DFT results

| Crystal | Space group | Case | Theory | Result | measured |
|---|---|---|---|---|---|
| potassium tetrafluoromanganate(III) (KMnF4) | No. 15 | - | r²SCAN+U | formation energy -2.95 eV/atom | - |
| manganous chloride (MnCl2) | No. 136 | transition: Néel | r²SCAN+U fit to orders | Curie-Weiss temperature by the fit to orders -106 K; magnon bandwidth by the fit to orders 14 meV; magnon speed by the fit to orders 5.2 km/s | MnCl2 (R-3m): Curie-Weiss temperature = 3.1 K (fit to data above 0 C, magnetic susceptibility) |
| Nb2CoB2H | No. 127 | spin-unpolarized | DFT-r2SCAN | density 7.78 g/cm³; cohesive energy 5.90 eV/atom; states at Fermi level 0.88 per eV per atom | - |
| AlSI | No. 29 | - | DFT-r2SCAN | formation energy -1.06 eV/atom | - |
| Ac2RuPd | No. 225 | - | DFT-r2SCAN | formation energy -0.31 eV/atom | - |
| FePaO4 | No. 109 | - | r²SCAN+U | bulk modulus 163 GPa | - |
| BeAuF5 | No. 15 | - | r²SCAN+rVV10 | bulk modulus 56 GPa | - |
| potassium hexafluorophosphate (KPF6) | No. 164 | - | r²SCAN+rVV10 | density 2.35 g/cm³; cohesive energy 4.23 eV/atom | KPF6 (α, cubic, Pa-3): density = 2.591 g/cm³ |
| Lu2Cu(SO4)2(TeO3)2 | No. 2 | - | DFT-r2SCAN | magnetic moment 0.00 μB/atom | - |
| Sc3SnB4 | No. 47 | - | DFT-PBE | density 4.81 g/cm³; energy above competing phases 126 meV/atom; cohesive energy 5.73 eV/atom; states at Fermi level 0.36 per eV per atom | - |
| CuFeO(PO4) | C2/c | - | r²SCAN+rVV10 | largest atomic moment 3.90 μB; magnetisation 0.00 T; lead of parallel spins over the best other order -87.2 meV per magnetic atom | - |
| BiScS3 | No. 161 | - | DFT-r2SCAN | formation energy -1.27 eV/atom | - |
| CuNbTe2 | P63mc | - | DFT-HSE06 | computed band gap 0.20 eV | - |
| tetrataenite (FeNi) | - | - | DFT-r2SCAN | bulk modulus 196 GPa | - |
| BaZn2SnSb | No. 129 | - | DFT-r2SCAN | bulk modulus 49 GPa | - |
| Ta2OsB2 | P4/mnc | - | DFT-r2SCAN | formation energy -0.71 eV/atom | - |